GeSn5N8 [I-4] by r2SCAN (remark: doubtful) → hole effective mass (harmonic mean over directions) 0.880 m0
HfZrO4 (HZO) [Pc], external pressure of 12 GPa by PBEsol (remark: doubtful) → hole effective mass (harmonic mean over directions) 1.330 m0
rock-salt calcium selenide [Fm-3m] by PW91 → hole effective mass (harmonic mean over directions) 0.406 m0
WMoSe2Te2 [P-6m2] by LAK → hole effective mass (harmonic mean over directions) 1.008 m0
YGe2SbTe5 [P3m1] by r2SCAN → hole effective mass (harmonic mean over directions) 0.158 m0
Cs3TiF7 [P4/mbm] by BLYP (remark: doubtful) → hole effective mass (harmonic mean over directions) 3.250 m0
GaBP2 [P-4m2] by RPBE+D3 → hole effective mass (harmonic mean over directions) 0.243 m0
Mo2STe3 [Imm2], under biaxial strain of +1% in the (010) plane, other dimensions fixed by r2SCAN+rVV10 → hole effective mass (harmonic mean over directions) 1.314 m0, strain energy per atom 2.437 meV per atom, direction-averaged in-plane stress σip (positive for tension) 1.743 GPa
Cd3ZnS4 [Pm], +1% biaxial strain in the (001) plane by PBEsol → hole effective mass (harmonic mean over directions) 0.312 m0, strain energy per atom 1.324 meV per atom, direction-averaged in-plane stress σip (positive for tension) 1.076 GPa
Pb2NiWO6 (lead nickel tungstate) [Fm-3m], -2% [001] uniaxial strain by r2SCAN → hole effective mass (harmonic mean over directions) 0.696 m0, maximum local spin moment 1.697 Bohr magnetons, strain energy per atom 2.856 meV per atom, uniaxial stress σ (positive in tension) -3.606 GPa
Mg3Si2GeN6 [P31m] by LAK (remark: doubtful) → hole effective mass (harmonic mean over directions) 1.072 m0
LiInO2 (lithium indium oxide) [P4/nmm] by PBE (remark: doubtful) → hole effective mass (harmonic mean over directions) 2.704 m0
WSe3 (tungsten triselenide) [P4/ncc], biaxial ε∥ = -0.5%, (001) plane by GFN1-xTB (tight binding) (remark: doubtful: it relaxed to a cell whose proportions differ from the given one's by over 8%) → hole effective mass (harmonic mean over directions) 0.985 m0, strain energy per atom 0.445 meV per atom, direction-averaged in-plane stress σip (positive for tension) -0.539 GPa
LuAg2FeO4 (lutetium silver iron oxide) [C2/m] by PBE (remark: doubtful: the gap is so narrow that the bands may be inverted) → hole effective mass (harmonic mean over directions) 1.904 m0
GaSBr, two-dimensional structure by r2SCAN → hole effective mass (harmonic mean over directions) 0.439 m0
SrCaSTe [R3m] by rVV10 → hole effective mass (harmonic mean over directions) 0.406 m0
CSi5N8 [I-4], -1.5% [001] uniaxial strain by PBEsol (remark: doubtful) → hole effective mass (harmonic mean over directions) 1.465 m0
InGaSeTe, two-dimensional structure, biaxial strain ε∥ = -1.2% by PBE → hole effective mass (harmonic mean over directions) 0.197 m0
cubic barium titanate by PBE (remark: doubtful) → hole effective mass (harmonic mean over directions) 1.174 m0
Sc2LuAlO6 [R3] by PBE → hole effective mass (harmonic mean over directions) 1.966 m0, arithmetic mean of the Voigt and Reuss shear moduli 81.43 GPa, Young's modulus E in the Hill approximation 211.8 GPa, elastic constant C11 312.9 GPa, elastic constant C12 146.9 GPa
AlBN2 [P-4m2], biaxial ε∥ = -3.6%, (001) plane by PBEsol (remark: doubtful) → hole effective mass (harmonic mean over directions) 0.856 m0
InGaAl4As6 (indium gallium aluminum arsenide) [C222], under biaxial strain of +2.4% in the (001) plane, other dimensions fixed by r2SCAN → hole effective mass (harmonic mean over directions) 0.201 m0, strain energy per atom 13.09 meV per atom, direction-averaged in-plane stress σip (positive for tension) 3.536 GPa
PbCdSSe [R3m] by PBEsol → hole effective mass (harmonic mean over directions) 0.443 m0
CdZnSSe [Pmm2] by PBE+D3(BJ) → hole effective mass (harmonic mean over directions) 0.249 m0